First-principles data

Crystal; Symmetry; System; Method; Remark; Result; measured
Li2PtH4; #139; neutral H vacancy (V_H), supercell of 28 atoms; HSEsol; -; "calculated largest spacing between adjacent energy levels near the Fermi level 1.240 eV; calculated E_LUMO − E_HOMO 0.929 eV; total spin moment ms of the cell 1 μB; maximum atom-resolved spin moment 0.339 μB"; -
LiInO2; I41/amd; neutral Li-on-In antisite, under +1.2% of biaxial strain in the (001) plane, 32-atom cell, from the pure elements; DFT (r2SCAN); doubtful: it includes the strain energy of another functional's geometry; E_form 3.64 eV; -
Si2CGe; R3m; B substituting for C (site 2 of 2), 1 in 8; DFT (PBEsol); -; substitutional energy -0.89 eV; -
Hf4Co7Ge6; #229; neutral Hf vacancy (V_Hf), supercell of 34 atoms; LAK; -; average DOS within approximately ±0.4 eV of the Fermi level 0.381 states/eV per atom; -
orthorhombic MgSiN2; Pna21; (010) surface, 13.0 Å film; PET-OMAD-S (machine-learned potential); -; surface energy per unit area 2.08 J/m2; -
Hf2SnSiO8; Cmm2; neutral Si-on-Hf antisite (site 1 of 2), 24-atom cell; HSE06@PBE; -; "calculated largest spacing between adjacent energy levels near the Fermi level 4.083 eV; calculated E_LUMO − E_HOMO 4.083 eV"; -
Pb6SeTe5(10-10) surface; #164; t_film = 7.8 Å; HSE06@PBE; -; electron affinity (EA) 4.00 eV; -
SnO2; P3221; -; DFT (PBEsol); -; "mass density 5.071 g/cm^3; average nearest-neighbour interatomic distance 1.957 Å; a 5.228 Å; c-axis lattice parameter 6.256 Å; mean nearest-neighbour (NN) distance of tin for a coordination number of 4 1.963 Å"; SnO2 (P42/mnm): density 7 g/cm³ (288 to 298 K)
TaWSSe3; Pm; -; PBE+D3(BJ); -; "a 5.752 Å; b-axis lattice constant 3.320 Å; c-axis lattice parameter 12.58 Å; angle β between the conventional lattice vectors a and c 90.05 degrees"; -
ScAlN2; R-3m; (11-20) surface, 4.5 Å film; BLYP; doubtful: it includes the strain energy of another functional's geometry; surface energy per unit area 2.62 J/m2; -
akimotoite (magnesium metasilicate); #148; -; PBE+D3(BJ); -; "calculated largest spacing between adjacent energy levels near the Fermi level 6.516 eV; calculated E_LUMO − E_HOMO 6.516 eV"; MgSiO3 (enstatite, Pbca): band gap 8.8 eV (300 K, normal-incidence specular reflectance)
Sn3S4Se2; #8; -; PET-OMat-S+D3(BJ) (machine-learned potential); without LO-TO splitting; maximum zone-center phonon frequency (no LO-TO splitting) 318 cm⁻¹; -
titanium(II) sulfide; -; (11-20) slab, around 8 angstroms thick, outermost sulfur swapped out for selenium; DFT (r2SCAN); -; E_vac − EF 3.89 eV; -
TiAl; -; (110) film, about 10 Å thick ({100} on the underlying cubic axes), with Ge for the outermost Al; DFT (PBE); -; average DOS within approximately ±0.2 eV of the Fermi level 0.805 states/eV per atom; -
bismuth telluride chloride; #186; -; SevenNet-l3i5+D3(BJ) (machine-learned potential); -; atomic volume 32.3 A^3/atom; -
YScAlN3; #47; -; PET-OMat-S (machine-learned potential); -; bulk modulus B 184 GPa; -
Co2Pd; P-3m1; (11-20) surface, 6.4 Å film; DFT (PBEsol); -; magnetic moment per atom 1.30 μB per atom; -
Hf4TiSnS12; #2; nanosheet, 1-layer slab; rev-vdW-DF2; -; calculated energy gap 0.46 eV; -
WMoSe4; Pmma; sheet, 2 layers; DFT-LDA; -; electron affinity (EA) 4.18 eV; -
YSc2AlN4; P2; neutral Y vacancy (site 1 of 2), 32-atom cell; DFT (PBEsol); -; "calculated largest spacing between adjacent energy levels near the Fermi level 1.220 eV; calculated E_LUMO − E_HOMO 0.000 eV"; -
La2Al3Si; #187; -; DFT (PBEsol); -; "a 4.337 Å; c-axis lattice parameter 8.651 Å"; -
Hf2Ta2VC5; #160; -; WC; -; average DOS within approximately ±0.4 eV of the Fermi level 0.320 states/eV per atom; -
WSi2; -; (001) film, about 8 Å thick; DFT-LDA; -; average DOS within approximately ±0.2 eV of the Fermi level 0.636 states/eV per atom; -
Sc2AlGaSiO8; #8; -; SevenNet-0 (machine-learned potential); -; ΔHf -2.79 eV per atom; -